Simulation summary

[r²SCAN+rVV10] OH-terminated a-SiO2 with 4.1 HF/nm² adsorbed (rearranged structure), 1.45 nm² cell (remark: a rebuilt layer, which a real surface needn't reach; one patch of a glass that a learned potential made): ΔE_vac vs. the unmodified surface (referenced to the potential deep in the slab) = 0.36 eV
[r²SCAN+rVV10] initially bare monoclinic ZrO2(-111), after adsorbing 1.5 HCl per nm², 1.33 nm² cell: ΔE_vac vs. the unmodified surface (referenced to the potential deep in the slab) = 0.17 eV